Calculated properties

- Na3AsSe3 (P2_13): r²SCAN+rVV10 shear modulus 12.6 GPa, Young's modulus 32.1 GPa, Poisson's ratio 0.27, theoretical density 3.69 g/cm3, bulk modulus under hydrostatic loading 23.2 GPa, universal anisotropic index 0.01
- CrZrSi (Pnma): r2SCAN shear modulus 89.0 GPa, Young's modulus 216 GPa, Poisson's ratio 0.21, theoretical density 5.77 g/cm3, bulk modulus under hydrostatic loading 124 GPa, universal anisotropic index 0.73
- Al4Co5Nb (P4/mmm): r2SCAN shear modulus 120 GPa, Young's modulus 289 GPa, Poisson's ratio 0.21, theoretical density 6.85 g/cm3, bulk modulus under hydrostatic loading 166 GPa, universal anisotropic index 0.27
- Nb2B (I4/mcm): r2SCAN shear modulus 157 GPa, Young's modulus 383 GPa, Poisson's ratio 0.22, theoretical density 7.92 g/cm3, bulk modulus under hydrostatic loading 230 GPa, universal anisotropic index 0.13